First-principles data

RPBE//rev-vdW-DF2 predicts that the reaction PhEt* + O* → cyclo[C(CHCH3)CHCHCHCHCH]* + OH* on Mo(110) (PhEt: ethylbenzene) (remark: not checked against measurements) has a ΔE_rxn (species adsorbed separately) of 0.80 eV. rev-vdW-DF2//r2SCAN+rVV10 predicts that the etch step *RuO2F + *F → RuO2F2(g) (the Ru is an adatom, and takes F from the terrace) on Ru(0001) + 1.0 F nm⁻² (terrace) (surface unit cell of 1.01 nm²) (remark: not checked against measurements) has a reaction energy including product desorption of 4.88 eV.